Relaxed structures from a DFT study of interstitial Li at the Lomer edge dislocation in Si (Fd-3m)

They can include metastable forms and reference structures, such as a clean host or a free molecule. Learned potentials proposed many of the starting structures, and made any amorphous part.

The defect in the dipole's cell (LiSi560, charge +3), relaxed in r2SCAN:
561
Lattice="19.118 -19.3038 -1.9265 19.1181 19.3038 1.9234 0 0 15.3992" pbc="T T T"
Si 19.203 -17.25 -0.002
Si 21.216 -15.864 -0.003
Si 17.395 -15.839 -0.003
Si 15.896 -11.678 -0.003
Si 19.629 -11.738 -0.003
Si 23.468 -11.731 -0.003
Si 12.128 -11.552 -0.002
Si 25.448 -10.368 -0.003
Si 10.196 -10.286 -0.001
Si 14.054 -10.288 -0.002
Si 17.784 -10.316 -0.004
Si 21.551 -10.344 -0.003
Si 8.268 -6.467 -0.001
Si 12.109 -6.467 -0.002
Si 15.82 -6.303 -0.004
Si 19.525 -6.19 -0.004
Si 23.391 -6.169 -0.004
Si 27.347 -6.044 -0.004
Si 31.279 -6.045 -0.004
Si 10.19 -5.23 -0.001
Si 6.485 -5.015 0.001
Si 13.895 -5.014 -0.002
Si 17.577 -4.807 -0.003
Si 21.393 -4.804 -0.004
Si 25.287 -4.747 -0.011
Si 33.338 -4.748 -0.01
Si 29.313 -4.589 -0.022
Si 8.997 -1.237 -0.001
Si 11.377 -1.237 0
Si 5.411 -0.759 0
Si 14.966 -0.759 -0.002
Si 1.543 -0.708 0
Si 18.84 -0.707 -0.002
Si 22.718 -0.669 -0.005
Si 35.908 -0.67 -0.006
Si 26.661 -0.544 -0.009
Si 31.97 -0.544 -0.01
Si 18.848 -18.591 1.924
Si 17.583 -14.486 1.923
Si 21.397 -14.495 1.923
Si 19.532 -13.105 1.922
Si 23.395 -13.133 1.922
Si 15.83 -12.99 1.922
Si 10.191 -9.007 1.924
Si 14.049 -9.005 1.922
Si 17.782 -8.98 1.921
Si 21.549 -8.953 1.922
Si 25.447 -8.935 1.923
Si 29.312 -8.93 1.923
Si 8.26 -7.74 1.925
Si 12.126 -7.74 1.924
Si 15.895 -7.615 1.922
Si 19.627 -7.557 1.922
Si 23.468 -7.569 1.922
Si 27.375 -7.488 1.923
Si 10.187 -3.987 1.924
Si 6.581 -3.715 1.926
Si 13.793 -3.715 1.922
Si 17.376 -3.453 1.921
Si 21.204 -3.437 1.922
Si 25.131 -3.366 1.922
Si 33.495 -3.368 1.923
Si 29.315 -3.166 1.923
Si 8.501 -2.469 1.924
Si 11.875 -2.469 1.924
Si 4.984 -2.09 1.925
Si 15.395 -2.088 1.923
Si 19.194 -2.047 1.924
Si 23.046 -2.017 1.923
Si 35.579 -2.018 1.922
Si 27.015 -1.914 1.922
Si 31.614 -1.913 1.922
Li 29.322 -0.336 1.918
Si 7.938 1.901 1.924
Si 12.441 1.9 1.924
Si 3.94 2.024 1.925
Si 16.442 2.022 1.925
Si 20.302 2.051 1.924
Si 24.1 2.099 1.923
Si 34.529 2.101 1.921
Si 27.622 2.496 1.922
Si 31.008 2.496 1.921
Si 10.189 3.116 1.924
Si 6.043 3.348 1.924
Si 14.339 3.345 1.925
Si 18.289 3.436 1.926
Si 22.117 3.461 1.926
Si 25.694 3.729 1.923
Si 32.937 3.73 1.921
Si 29.315 4.005 1.922
Si 8.256 7.484 1.924
Si 12.129 7.483 1.924
Si 16.036 7.569 1.925
Si 19.876 7.562 1.926
Si 23.609 7.623 1.924
Si 27.378 7.752 1.922
Si 10.193 8.926 1.924
Si 14.055 8.933 1.924
Si 17.953 8.956 1.925
Si 21.721 8.985 1.926
Si 25.455 9.015 1.924
Si 23.678 12.998 1.925
Si 16.115 13.132 1.924
Si 19.977 13.11 1.925
Si 18.112 14.498 1.923
Si 21.924 14.493 1.925
Si 19.202 -17.25 3.849
Si 21.215 -15.865 3.848
Si 17.391 -15.842 3.847
Si 15.896 -11.678 3.847
Si 19.629 -11.738 3.847
Si 23.468 -11.731 3.847
Si 12.127 -11.552 3.849
Si 25.448 -10.368 3.848
Si 10.196 -10.286 3.849
Si 14.053 -10.288 3.848
Si 17.784 -10.316 3.846
Si 21.551 -10.344 3.847
Si 8.268 -6.467 3.849
Si 12.109 -6.467 3.848
Si 15.82 -6.303 3.846
Si 19.525 -6.191 3.847
Si 23.391 -6.169 3.848
Si 27.347 -6.044 3.849
Si 31.279 -6.045 3.849
Si 10.19 -5.23 3.849
Si 13.895 -5.014 3.848
Si 17.577 -4.807 3.847
Si 21.393 -4.804 3.848
Si 8.997 -1.237 3.849
Si 11.377 -1.237 3.849
Si 14.966 -0.759 3.848
Si 18.84 -0.707 3.848
Si 22.717 -0.669 3.85
Si 35.908 -0.67 3.849
Si 7.541 0.553 3.849
Si 12.836 0.552 3.849
Si 3.601 0.673 3.85
Si 16.781 0.672 3.85
Si 20.659 0.711 3.85
Si 24.525 0.77 3.847
Si 34.106 0.772 3.845
Si 10.191 4.575 3.849
Si 6.169 4.744 3.849
Si 25.608 5.026 3.85
Si 33.02 5.027 3.847
Si 29.314 5.248 3.847
Si 8.23 6.038 3.849
Si 12.152 6.037 3.849
Si 27.392 6.479 3.848
Si 31.238 6.479 3.847
Si 25.452 10.298 3.849
Si 14.058 10.367 3.85
Si 16.037 11.732 3.85
Si 23.608 11.686 3.85
Si 12.13 11.815 3.849
Si 22.12 15.848 3.85
Si 18.299 15.865 3.85
Si 20.308 17.255 3.849
Si 6.485 -5.015 3.851
Si 25.287 -4.747 3.855
Si 33.338 -4.748 3.856
Si 29.313 -4.589 3.867
Si 5.411 -0.759 3.85
Si 1.543 -0.708 3.851
Si 26.66 -0.544 3.853
Si 31.969 -0.544 3.854
Si 28.108 1.272 3.862
Si 30.522 1.273 3.862
Si 14.214 4.742 3.85
Si 18.106 4.806 3.851
Si 21.923 4.814 3.851
Si 16.107 6.168 3.85
Si 19.974 6.194 3.851
Si 23.68 6.312 3.85
Si 17.955 10.347 3.85
Si 21.721 10.321 3.85
Si 19.876 11.743 3.85
Si 18.848 -18.592 5.773
Si 17.582 -14.487 5.773
Si 21.397 -14.495 5.772
Si 19.532 -13.106 5.772
Si 23.395 -13.133 5.773
Si 15.829 -12.992 5.771
Si 10.191 -9.007 5.774
Si 14.049 -9.005 5.772
Si 17.781 -8.98 5.771
Si 21.549 -8.953 5.772
Si 25.447 -8.935 5.773
Si 29.312 -8.929 5.773
Si 8.26 -7.74 5.775
Si 12.126 -7.74 5.773
Si 15.895 -7.615 5.772
Si 19.627 -7.558 5.772
Si 23.468 -7.569 5.774
Si 27.374 -7.487 5.776
Si 10.187 -3.986 5.774
Si 6.581 -3.715 5.775
Si 13.794 -3.715 5.772
Si 17.377 -3.452 5.771
Si 21.209 -3.433 5.772
Si 25.16 -3.341 5.773
Si 33.466 -3.343 5.774
Si 29.314 -3.113 5.778
Si 8.501 -2.469 5.774
Si 11.875 -2.468 5.774
Si 4.983 -2.09 5.775
Si 15.395 -2.088 5.773
Si 19.196 -2.047 5.774
Si 23.056 -2.02 5.774
Si 35.569 -2.021 5.774
Si 27.061 -1.899 5.776
Si 31.566 -1.899 5.775
Si 7.938 1.901 5.774
Si 12.441 1.9 5.774
Si 3.94 2.024 5.775
Si 16.442 2.022 5.774
Si 20.303 2.051 5.774
Si 24.103 2.094 5.776
Si 34.526 2.097 5.774
Si 27.628 2.491 5.799
Si 31.003 2.492 5.798
Si 10.189 3.116 5.774
Si 6.042 3.348 5.774
Si 14.339 3.345 5.775
Si 18.29 3.436 5.776
Si 22.12 3.458 5.775
Si 25.699 3.723 5.773
Si 32.932 3.724 5.771
Si 29.315 4.005 5.772
Si 8.256 7.484 5.774
Si 12.129 7.483 5.775
Si 16.035 7.569 5.775
Si 19.876 7.562 5.776
Si 23.609 7.624 5.775
Si 27.378 7.751 5.773
Si 10.193 8.926 5.775
Si 14.055 8.933 5.775
Si 17.953 8.956 5.776
Si 21.721 8.985 5.776
Si 25.455 9.014 5.774
Si 23.678 12.999 5.775
Si 16.115 13.132 5.775
Si 19.977 13.11 5.775
Si 18.111 14.498 5.776
Si 21.924 14.493 5.775
Si 19.202 -17.251 7.698
Si 21.215 -15.865 7.697
Si 17.39 -15.844 7.697
Si 15.895 -11.679 7.696
Si 19.629 -11.739 7.697
Si 23.468 -11.731 7.697
Si 12.128 -11.553 7.697
Si 25.448 -10.368 7.698
Si 10.196 -10.287 7.698
Si 14.054 -10.289 7.697
Si 17.784 -10.317 7.696
Si 21.551 -10.344 7.697
Si 8.268 -6.466 7.699
Si 12.109 -6.467 7.698
Si 15.82 -6.303 7.696
Si 19.526 -6.189 7.696
Si 23.395 -6.165 7.697
Si 27.35 -6.037 7.698
Si 31.276 -6.038 7.698
Si 10.19 -5.23 7.699
Si 6.485 -5.015 7.7
Si 13.895 -5.014 7.697
Si 17.578 -4.807 7.697
Si 21.394 -4.803 7.697
Si 25.289 -4.74 7.698
Si 33.336 -4.742 7.698
Si 29.313 -4.577 7.701
Si 8.997 -1.237 7.699
Si 11.377 -1.237 7.699
Si 5.411 -0.759 7.7
Si 14.966 -0.759 7.698
Si 1.543 -0.707 7.7
Si 18.839 -0.707 7.698
Si 22.718 -0.668 7.698
Si 35.908 -0.669 7.698
Si 26.661 -0.548 7.699
Si 31.968 -0.549 7.698
Si 7.541 0.553 7.699
Si 12.837 0.552 7.699
Si 3.601 0.673 7.7
Si 16.782 0.671 7.7
Si 20.66 0.71 7.7
Si 24.532 0.762 7.7
Si 34.099 0.764 7.697
Si 28.126 1.235 7.705
Si 30.506 1.235 7.705
Si 10.191 4.576 7.699
Si 6.169 4.744 7.699
Si 14.214 4.742 7.7
Si 18.106 4.806 7.7
Si 21.924 4.813 7.7
Si 25.608 5.023 7.699
Si 33.02 5.024 7.697
Si 29.314 5.243 7.701
Si 8.23 6.038 7.699
Si 12.152 6.037 7.7
Si 16.107 6.168 7.7
Si 19.974 6.194 7.701
Si 23.681 6.31 7.699
Si 27.392 6.476 7.698
Si 31.238 6.476 7.696
Si 17.955 10.347 7.7
Si 21.721 10.321 7.701
Si 25.452 10.298 7.698
Si 14.058 10.367 7.7
Si 16.037 11.732 7.701
Si 19.877 11.743 7.7
Si 23.608 11.686 7.7
Si 12.131 11.816 7.703
Si 22.119 15.849 7.7
Si 18.294 15.868 7.7
Si 20.306 17.255 7.699
Si 18.848 -18.592 9.623
Si 17.583 -14.487 9.621
Si 21.397 -14.495 9.622
Si 19.532 -13.106 9.622
Si 23.395 -13.133 9.622
Si 15.829 -12.992 9.622
Si 10.191 -9.007 9.622
Si 14.049 -9.005 9.622
Si 17.782 -8.979 9.62
Si 21.55 -8.952 9.621
Si 25.448 -8.933 9.622
Si 29.312 -8.927 9.622
Si 8.26 -7.74 9.624
Si 12.127 -7.74 9.623
Si 15.895 -7.615 9.621
Si 19.627 -7.557 9.621
Si 23.469 -7.567 9.622
Si 27.375 -7.484 9.622
Si 10.187 -3.986 9.624
Si 6.581 -3.715 9.625
Si 13.794 -3.715 9.622
Si 17.377 -3.452 9.621
Si 21.209 -3.433 9.621
Si 25.161 -3.343 9.622
Si 33.466 -3.345 9.622
Si 29.315 -3.113 9.622
Si 8.501 -2.469 9.624
Si 11.875 -2.469 9.624
Si 4.984 -2.09 9.625
Si 15.395 -2.088 9.623
Si 19.196 -2.047 9.623
Si 23.057 -2.02 9.622
Si 35.569 -2.021 9.622
Si 27.06 -1.9 9.622
Si 31.569 -1.9 9.622
Si 7.938 1.901 9.624
Si 12.441 1.9 9.624
Si 3.94 2.024 9.624
Si 16.442 2.022 9.624
Si 20.303 2.051 9.623
Si 24.104 2.094 9.623
Si 34.525 2.096 9.621
Si 27.625 2.479 9.621
Si 31.006 2.479 9.621
Si 10.189 3.116 9.624
Si 6.042 3.348 9.624
Si 14.339 3.345 9.625
Si 18.29 3.435 9.626
Si 22.121 3.457 9.625
Si 25.704 3.72 9.623
Si 32.928 3.721 9.62
Si 29.316 3.992 9.621
Si 8.256 7.485 9.624
Si 12.129 7.484 9.624
Si 16.035 7.57 9.625
Si 19.876 7.561 9.625
Si 23.61 7.622 9.624
Si 27.378 7.75 9.621
Si 10.193 8.927 9.625
Si 14.055 8.934 9.625
Si 17.953 8.956 9.626
Si 21.721 8.985 9.626
Si 25.455 9.014 9.624
Si 23.678 12.999 9.625
Si 16.111 13.136 9.624
Si 19.976 13.111 9.625
Si 18.11 14.499 9.624
Si 21.924 14.494 9.625
Si 19.203 -17.25 11.547
Si 21.215 -15.865 11.547
Si 17.392 -15.842 11.546
Si 15.896 -11.678 11.545
Si 19.629 -11.738 11.546
Si 23.468 -11.731 11.547
Si 12.127 -11.552 11.546
Si 25.448 -10.368 11.546
Si 10.196 -10.286 11.548
Si 14.054 -10.289 11.547
Si 17.785 -10.316 11.545
Si 21.551 -10.343 11.546
Si 8.268 -6.467 11.549
Si 12.109 -6.467 11.547
Si 15.82 -6.303 11.546
Si 19.526 -6.19 11.546
Si 23.395 -6.165 11.547
Si 27.35 -6.037 11.547
Si 31.276 -6.038 11.547
Si 10.19 -5.23 11.549
Si 13.896 -5.014 11.547
Si 17.578 -4.807 11.546
Si 21.395 -4.803 11.546
Si 25.289 -4.74 11.546
Si 33.336 -4.742 11.547
Si 29.313 -4.577 11.544
Si 8.998 -1.237 11.549
Si 11.377 -1.237 11.549
Si 5.411 -0.759 11.55
Si 14.966 -0.759 11.547
Si 1.543 -0.707 11.55
Si 18.84 -0.707 11.547
Si 22.718 -0.668 11.546
Si 35.908 -0.669 11.545
Si 26.662 -0.549 11.545
Si 31.968 -0.549 11.545
Si 7.542 0.553 11.549
Si 12.836 0.552 11.549
Si 3.601 0.673 11.549
Si 16.782 0.671 11.55
Si 20.66 0.71 11.549
Si 24.532 0.762 11.547
Si 34.099 0.763 11.545
Si 28.126 1.235 11.537
Si 30.506 1.235 11.537
Si 10.191 4.576 11.549
Si 6.169 4.744 11.549
Si 14.214 4.742 11.55
Si 18.107 4.805 11.55
Si 21.924 4.813 11.549
Si 25.608 5.023 11.546
Si 33.02 5.024 11.544
Si 29.315 5.244 11.54
Si 8.23 6.038 11.549
Si 12.152 6.037 11.549
Si 16.107 6.167 11.55
Si 23.681 6.31 11.549
Si 27.392 6.476 11.546
Si 31.239 6.476 11.545
Si 17.954 10.348 11.55
Si 21.721 10.322 11.55
Si 25.452 10.298 11.548
Si 14.057 10.369 11.549
Si 16.035 11.734 11.549
Si 19.876 11.744 11.55
Si 23.608 11.686 11.549
Si 12.13 11.819 11.549
Si 22.119 15.849 11.549
Si 18.294 15.868 11.549
Si 20.306 17.255 11.548
Si 6.485 -5.015 11.55
Si 19.975 6.193 11.55
Si 27.628 2.492 13.443
Si 31.003 2.492 13.443
Si 18.849 -18.591 13.472
Si 17.583 -14.486 13.47
Si 21.397 -14.495 13.472
Si 19.533 -13.105 13.471
Si 23.395 -13.133 13.472
Si 15.83 -12.99 13.471
Si 10.191 -9.007 13.472
Si 14.049 -9.005 13.471
Si 17.782 -8.98 13.47
Si 21.549 -8.953 13.471
Si 25.447 -8.935 13.471
Si 29.312 -8.929 13.472
Si 8.26 -7.74 13.474
Si 12.127 -7.74 13.473
Si 15.895 -7.615 13.471
Si 19.627 -7.557 13.471
Si 23.468 -7.569 13.47
Si 27.375 -7.487 13.469
Si 10.187 -3.986 13.473
Si 6.581 -3.715 13.475
Si 13.794 -3.715 13.472
Si 17.377 -3.452 13.47
Si 21.209 -3.433 13.47
Si 25.161 -3.341 13.47
Si 33.466 -3.343 13.471
Si 29.315 -3.113 13.467
Si 8.501 -2.469 13.474
Si 11.875 -2.469 13.474
Si 4.984 -2.09 13.475
Si 15.395 -2.088 13.473
Si 19.196 -2.047 13.473
Si 23.056 -2.02 13.47
Si 35.569 -2.021 13.47
Si 27.062 -1.899 13.468
Si 31.566 -1.899 13.468
Si 7.938 1.901 13.474
Si 12.442 1.9 13.474
Si 3.94 2.024 13.474
Si 16.442 2.022 13.474
Si 20.303 2.051 13.472
Si 24.103 2.094 13.47
Si 34.526 2.097 13.467
Si 10.189 3.116 13.474
Si 6.043 3.348 13.473
Si 14.339 3.345 13.475
Si 18.29 3.436 13.475
Si 22.12 3.458 13.475
Si 25.699 3.724 13.473
Si 32.933 3.724 13.47
Si 29.316 4.005 13.469
Si 8.256 7.485 13.474
Si 12.129 7.484 13.474
Si 16.035 7.57 13.474
Si 19.876 7.562 13.474
Si 23.609 7.624 13.473
Si 27.379 7.751 13.47
Si 10.193 8.927 13.473
Si 14.055 8.934 13.473
Si 17.953 8.956 13.474
Si 21.721 8.985 13.475
Si 25.455 9.014 13.473
Si 23.678 12.999 13.474
Si 16.112 13.136 13.474
Si 19.976 13.111 13.474
Si 18.11 14.498 13.474
Si 21.924 14.493 13.474
Si 7.541 0.553 15.399
Si 12.837 0.552 15.399
Si 3.601 0.673 15.399
Si 16.782 0.672 15.399
Si 20.659 0.711 15.398
Si 24.525 0.77 15.4
Si 34.107 0.772 15.397
Si 28.109 1.273 15.379
Si 30.523 1.272 15.379
Si 10.191 4.576 15.399
Si 6.169 4.744 15.398
Si 14.214 4.742 15.399
Si 18.106 4.806 15.4
Si 21.923 4.814 15.398
Si 25.608 5.027 15.395
Si 33.02 5.028 15.393
Si 29.314 5.247 15.395
Si 8.23 6.038 15.398
Si 12.153 6.037 15.399
Si 16.107 6.168 15.399
Si 19.974 6.194 15.4
Si 23.68 6.312 15.399
Si 27.392 6.479 15.396
Si 31.238 6.479 15.395
Si 17.956 10.347 15.399
Si 21.721 10.321 15.4
Si 25.452 10.298 15.397
Si 14.058 10.367 15.398
Si 16.037 11.732 15.397
Si 19.877 11.743 15.399
Si 23.609 11.686 15.399
Si 12.131 11.816 15.395
Si 22.119 15.849 15.399
Si 18.294 15.868 15.398
Si 20.306 17.255 15.398
